Computed values

Formula & Symmetry & Case & Theory & Remark & Result \\
\hline
zinc-blende AlP & - & Ge(Al), charge +1, no free-carrier scattering, 1e20 defects/cm³ & HSE06 (partly with r2SCAN force constants) + T-matrix and Boltzmann transport & the same calculation in r2SCAN missed its lab check on dopants that give free carriers; the defect's scattering is probably a little low & mean inverse phonon lifetime at 1 THz from defect-induced force-constant changes alone 0.0084 ns⁻¹; mean inverse phonon lifetime at 1.5 THz from defect-induced force-constant changes alone 0.050 ns⁻¹; mean inverse phonon lifetime at 2 THz from defect-induced force-constant changes alone 0.18 ns⁻¹; mean inverse phonon lifetime at 3 THz from defect-induced force-constant changes alone 1.9 ns⁻¹; mean inverse phonon lifetime at 4 THz from defect-induced force-constant changes alone 11 ns⁻¹; mean inverse phonon lifetime at 6 THz from defect-induced force-constant changes alone 18 ns⁻¹ \\
Rh & Fm-3m & vacancy-assisted tungsten migration, on Rh's site, paired with a vacancy of Rh & optB86b-vdW on r2SCAN geometries & the same calculation in r2SCAN missed its lab check on differences between solutes & Q with thermal equilibrium vacancies 4.29 eV; Q at fixed vacancy concentration 2.24 eV \\
Co & P6_3/mmc & decohesion at a (0001) layer of copper atoms substituting for cobalt, 4.78 Cu per nm² or 1 per 4 primitive cells of the plane, neutral cell, cut between atomic planes 1.98 Å apart, with Cu on the relaxed surface after cleaving & DFT-PBEsol & - & WF (of the face with Cu) 5.07 eV \\
CHCN adsorbed on Al-terminated RuAl(100) & - & - & r2SCAN+rVV10//rev-vdW-DF2 & the same calculation in rev-vdW-DF2 missed its lab check & formation energy (gas-phase references: CH4, NH3, H2) 3.34 eV \\
amorphous In-Ga-Zn oxide (In:Ga:Zn = 4:1:1) & - & O vacancy (charge +1; the missing O was bonded to 1 In, 1 Ga and 2 Zn; nearest metals Ga at 1.7 Å, Zn at 2.3 Å, In at 2.4 Å, Zn at 2.5 Å and Zn at 3.3 Å) & LAK on r2SCAN geometries & not checked against measurements; a learned potential made the glass; it may ionize in a larger cell; this form is never the stable one in HSE06 & square root of the second central moment of the full EPR spectrum due to In, Ga and H hyperfine interactions 65.8 mT; standard deviation of the full EPR spectrum due to In, Ga and H hyperfine splittings excluding the largest-contributing nucleus 38.5 mT; spin-density participation ratio normalised to a cell of about 170 atoms 0.053 \\
splitting of the Si–Si linkage in Si(OH)3-SiH3 (a molecular model of silicon) by the combined action of two HF in water & - & 3 further explicit waters, etchant at 1 mol/L, its parts already together, associative path & B3LYP-D4/C-PCM & this method missed its lab check & free energy rise between the two structures that determine the ωB97M-V barrier (25 °C) 97.0 kJ mol⁻¹ \\
bare (0001) face of ruthenium & - & reaction Ru(EtCp)2 → C14H17Ru* + H* (by C-H scission; Ru(EtCp)2 = bis(ethylcyclopentadienyl)ruthenium) at a full inhibitor layer of C6H6 (bound by C6H6 → C6H6*; 2.5 per nm²), 1.57 nm² cell, gas at 10 Pa & transition-state theory on rev-vdW-DF2//r2SCAN+rVV10 & not checked against measurements; assumes that the H is carried off; includes a rearrangement of the surface; the inhibitors move aside, over an unknown barrier; with estimated vibrations & log10 of the net rate per site in s⁻¹ at 150 °C, ignoring competing reactions -11.8; log10 of the net rate per site in s⁻¹ at 250 °C, ignoring competing reactions -9.9; log10 of the net rate per site in s⁻¹ at 350 °C, ignoring competing reactions -8.5 \\
monoclinic HfO2 & P2_1/c & H(i)–N(i) complex, net spin 0 μB at charge 0 and 1 μB at charge -1 & DD-r2SCAN & a lower electronic state was found; one charge is never the lowest (negative U); from an extrapolated curve; such values missed their lab check & Franck–Condon relaxation energy in charge state -1 after a vertical transition from charge state 0 3.72 eV; HR factor, q = -1, starting at the q = 0 geometry 94 \\
transition state in the aqueous cleavage of the Si-O bond of Si(CH3)3-OSi(OH)3 (a cluster model of a silylated oxide or low-k film) by water (helped by H2PO4⁻) & - & 3 further explicit waters, etchant at 1 mol/L, direct path with no adduct; at this point: Si-O forms, Si-O breaks and 4 H transfers & ωB97M-V/SMD//B3LYP-D4 & - & Si-O Wiberg bond order (bond to the leaving group) 0.18; intrinsic atomic orbital (IAO) charge on the Si center 1.52 e; IAO partial charge of the leaving oxygen atom -0.90 e; WBI of the forming Si–O bond 0.44 \\
the gas-phase dissociative ionization e⁻ + SiI(NMe2)2 → Si(NMe2)2 + I⁺ + 2 e⁻ & - & - & ωB97M-V//ωB97X-D3(BJ) & not checked against measurements & thermodynamic threshold energy at 0 K 11.65 eV \\
Sc-doped wurtzite GaN with Sc on 58.3% of cation sites & - & stress-free, one quasi-random Sc28Ga20N48 cell, lowest unconstrained path found for polarization reversal in 48 formula units & r2SCAN+rVV10 & not checked against measurements & barrier height for polarization switching 24.0 meV per formula unit \\
isolated neutral N–Mn atom pair & - & lowest electronic state found, positive if the Mn end is positive & scalar-relativistic r2SCAN & - & permanent dipole moment (PDM) at R = 0.9 Å -2.21 D; permanent dipole moment (PDM) at R = 1 Å -1.34 D; permanent dipole moment (PDM) at R = 1.1 Å -0.38 D; permanent dipole moment (PDM) at R = 1.2 Å 0.55 D; permanent dipole moment (PDM) at R = 1.3 Å 1.39 D; permanent dipole moment (PDM) at R = 1.4 Å 2.39 D \\
H/Si0.25Ge0.75(001)-(2×1) (covered except at the reacting site) & - & band of the antisymmetric Ge-H stretch of GeH3 bonded to Si (4 modes per cell) at the reacting site after the step Ge2H6(g) → GeH3* + GeH3* (at the two atoms of one dimer (bare Si and bare Si)), 2.5 nm² cell & r2SCAN+rVV10 & the product may have lower forms & average length of the bonds undergoing the stretching vibration 1.530 angstrom; Cartesian IFC between the bonded atoms in the bond direction 15.6 eV/Å² \\
beta-Si3N4 & - & C(i), net spin 1 μB at charge -1 and 0 μB at charge -2, in a metastable form at charge -2 & HISS & such values missed their lab check & vertical PL energy, conduction band electron captured by the defect at q = -1 1.17 eV; E_abs for electron photoemission to the conduction band from q = -2 (vertical) 4.08 eV; Eem for hole capture at q = -2 (vertical, if radiative) 2.54 eV; vertical valence-band-to-defect transition energy, initial charge -1 5.46 eV \\
conversion of adsorbed MoBr4 and adsorbed SiH3 into adsorbed MoBr3 and adsorbed SiH3Br on Si-terminated tetragonal MoSi2(112) & - & - & harmonic transition-state theory on rev-vdW-DF2 & this method missed its lab check on barriers; only an estimate, as no saddle converged & log10 of the forward reaction rate per site in s⁻¹ at unit coverages and 200 °C 7.2; log10 of the forward reaction rate per site in s⁻¹ at unit coverages and 300 °C 7.9; log10 of the forward reaction rate per site in s⁻¹ at unit coverages and 400 °C 8.3; log10 of the reverse rate coefficient in s⁻¹ per surface site at 300 °C, for unit coverages of the reacting species 0.9 \\
the reaction Mo(NH2)F3* → MoF3* + NH2* on Mo/N-terminated β-Mo2N(001) & - & - & rev-vdW-DF2 & this method missed its lab check & activation barrier relative to the adsorbed reactant 1.19 eV \\
cluster of 6 Ag atoms on graphene & - & lowest form found, unreacted with the surface & DFT-PBEsol & the same calculation in r2SCAN+rVV10 missed its lab check & average adatom–adatom binding energy per atom of the cluster, isolated-adatom reference (positive = attractive) 1.59 eV; ΔE for detaching one adatom to infinite separation on the surface 2.37 eV; formation energy per metal atom (reference: bulk metal) 1.40 eV; Eb/n relative to isolated gas-phase atoms (positive = bound) 1.69 eV; energy to split into supported clusters of 4 and 2 atoms 2.00 eV; energy to split into supported clusters of 3 and 3 atoms 2.62 eV \\
HfCuGe2 & P4/nmm & r2SCAN structure & DFT-PBEsol & - & ⟨vF⟩ 6.25 ×10⁵ m/s \\
gas-phase reaction SeClBr → SeCl + Br & - & - & a collision-limit estimate on ωB97M-V//PBE0-D3(BJ) & not checked against measurements & log10(k∞,max/s⁻¹) at 200 °C -5.3; log10(k∞,max/s⁻¹) at 300 °C -1.7; log10(k∞,max/s⁻¹) at 400 °C 0.8 \\
methylated amorphous SiO2 as a model for SiOCH, with 2.8 Si–CH3 nm⁻² and 1.4 OH nm⁻² & - & H2O adsorbed on a full inhibitor layer of bis(dimethylamino)dimethylsilane (bound by SiMe2(NMe2)2 + H* → SiC4H12N* + C2H7N; 0.7 per nm²), 1.45 nm² cell, gas at 10 Pa & transition-state theory on r2SCAN+rVV10 & this method missed its lab check on layers' densities and losses; one patch of a glass that a learned potential made; the slab may have a lower form & log10 of the equilibrium fractional coverage by the intact molecule at 250 °C, ignoring reactions -7.6 \\
t-Hf0.5Zr0.5O2:Y (P42/nmc) with 6.25% Y on the cation sublattice and 1.56% charge-compensating V_O on the O sublattice & - & clamped to the polar phase's (001) plane at -3% biaxial strain, in its own lowest orientation, one quasi-random Hf15Zr15Y2O63 cell & DFT-r2SCAN & not checked against measurements & pseudocubic lattice parameter, shortest axis 4.915 angstrom; intermediate pseudocubic lattice parameter 5.120 angstrom; maximum pseudocubic lattice parameter 5.244 angstrom \\
polar orthorhombic (Pca21) HfO2 with Al on 6.25% of the cation sites and compensating vacancies on 1.56% of the O sites & - & (001) film at 0% biaxial strain, one quasi-random Hf30Al2O63 cell, single domain, axis 1 the long one and 3 along the polarization as counted from fluorite & DFT-r2SCAN & not checked against measurements & stress-form piezoelectric constant (e33) -1.19 C/m2; stress-form piezoelectric constant (e31) -1.98 C/m2; stress-form piezoelectric constant (e32) -1.47 C/m2; stress-form piezoelectric constant (e15) -0.35 C/m2; stress-form piezoelectric constant (e24) 0.86 C/m2 \\
single Sb atom on freestanding monolayer 1H-MoS2 with a top-and-bottom S pair both substituted by O & - & - & RPBE on r2SCAN+rVV10 geometries & the same calculation in r2SCAN+rVV10 missed its lab check; the saddle is unconfirmed & ETS − E_free atom for penetration through the sheet 6.58 eV; relative energy of the pass-through transition state (zero: adatom on pristine sheet) 6.38 eV \\
substitutional Cl on the S site in freestanding 1T-ZrS2 monolayer & - & - & DFT-HSE06 & a carrier spreads over the cell; such sites, shapes and spins missed their lab check & net magnetic moment from spin at q = 0 1 μB; shortest Cl–Zr bond length, charge state 0 2.73 angstrom; Bader charge on Cl (q = 0) -0.73 e \\
gas-phase H2O⁺ formation via e⁻ + BH3(OH2) → BH3 + H2O⁺ + 2e⁻ & - & - & ωB97M-V//ωB97X-D3(BJ) & not checked against measurements & thermodynamic threshold energy at 0 K 12.95 eV \\
H-containing amorphous SiBCN (8 at.% H, simulated as Si28B24N54C8H10) & - & reaction B-N + H2 → B-H + H-N of one molecule with one B-N bond, at one 1.44 Å bond picked for a low product, with the attacked B bonded to 2 N and 1 C, and the leaving N to 1 H and 2 B at angles of 104° and 114° to the bond, before the molecule comes & r2SCAN+rVV10 & the glass is a bond-switching model & Bader effective charge of the B being attacked 2.16 e; partial charge (Bader) on the leaving N -2.00 e \\
gaseous NI2⁻ & - & triplet, in loosely held pieces, anion of: nitrogen diiodide & ωB97X-D3(BJ) & - & Hirshfeld charge of the nitrogen atom -0.29 e; minimum Hirshfeld charge on a single I atom -0.76 e; maximum Hirshfeld partial charge among the I atoms 0.05 e; Hirshfeld Nα − Nβ for the N atom 1.64; lowest Hirshfeld spin population among the iodine atoms 0.00; maximum Hirshfeld spin population on a single I atom 0.36 \\
originally bare MgO(100) in which 11.4 O per nm² were replaced by 2 F apiece & - & removal of one surface atom as MgF2(g), 1.41 nm² cell & rev-vdW-DF2//r2SCAN+rVV10 & not checked against measurements; a rebuilt layer, which a real surface needn't reach; an upper bound; the slab may be too thin & E_removal (easiest site found, any ligands from the surface) 5.16 eV \\
Ti-doped wurtzite Al0.67Sc0.33N with Ti on 18.8% of cation sites and charge-compensating vacancies on 6.25% of cation sites & - & stress-free, one quasi-random Al20Sc16Ti9N48 cell & r2SCAN+rVV10 & - & mass density ρ 3.591 g/cm³; effective polar phonon wavenumber perpendicular to c 576 1/cm; effective polar phonon frequency along the c axis 254 1/cm \\
gaseous (CF3)2CO & - & name: hexafluoroacetone & binary-encounter-Bethe (BEB) theory on Hartree-Fock orbitals with an ωB97M-V threshold & not checked against measurements & electron-impact total ionization cross section (TICS) at 12 eV 0.00592 Å²; electron-impact total ionization cross section (TICS) at 15 eV 0.167 Å²; electron-impact total ionization cross section (TICS) at 20 eV 0.661 Å²; electron-impact total ionization cross section (TICS) at 30 eV 3.46 Å²; electron-impact total ionization cross section (TICS) at 50 eV 7.35 Å²; electron-impact total ionization cross section (TICS) at 70 eV 9.22 Å² \\
amorphous Al2O3 with 7.2 OH/nm² & - & reaction [C2H5O]* + Mo(cht)(CO)3 → [C2H5O]Mo(cht)(CO)2* + CO (Mo(cht)(CO)3 = tricarbonyl(cycloheptatriene)molybdenum) at a full inhibitor layer of ethanol (bound by EtOH + OH* → C2H5O* + H2O; 5.4 per nm²), less one molecule per cell,, 1.11 nm² cell, gas at 10 Pa & transition-state theory on r2SCAN+rVV10 & not checked against measurements; a spectator ligand has slipped on or left its metal; from a constrained structure, not a true saddle; one patch of a glass that a learned potential made; the slab has a lower form; with estimated vibrations & log10 of the net rate per site in s⁻¹ at 150 °C, ignoring competing reactions -8.3; log10 of the net rate per site in s⁻¹ at 250 °C, ignoring competing reactions -7.1; log10 of the net rate per site in s⁻¹ at 350 °C, ignoring competing reactions -6.3 \\
Ir(111), with a quarter layer of O in fcc hollows (2×2) & - & C atom (in C2H5Zn; bonded to 2 H, C and Zn) of reacted ZnEt2 (split into C2H5Zn (on Ir) and C2H5 (on Ir)), coverage 0.98 per nm² & PBEsol ΔSCF on r2SCAN+rVV10 geometries & not checked against measurements; other products may be lower & core-level C 1s binding-energy shift (relative to C bonded to 2 H, C and Zn in gaseous ZnEt2, after adding the adsorbate-free surface's work function) -0.92 eV \\